DFT results

A Ga atom (bonded to 3 Cl, and to 2 O of the surface) of intact adsorbed GaCl3 on bare amorphous InGaZnO4 substrate (coverage 0.86 per nm²) was studied in r²SCAN ΔSCF on r²SCAN+rVV10 geometries (remark: its lab check passed, but had no case like this; one small patch, and a learned potential made the glass; partly dissociated, with a bond stretched by over 18%), where its core-level Ga 2p3/2 binding-energy shift (relative to the substrate's own line) equals 1.01 eV, its initial-state part of the Ga 2p3/2 shift (relative to the substrate's own line) equals 0.85 eV and its final-state (screening) part of the Ga 2p3/2 shift (relative to the substrate's own line) equals 0.16 eV.